Simulation summary

| crystal | space group | case | theory | CBM depth below vacuum [eV] |
|---|---|---|---|---|
| (0 1 0) monoclinic PdCsBr<sub>3</sub> surface | C2/m, No. 12 | thickness t = 5.4 Å | rev-vdW-DF2 | 4.64 |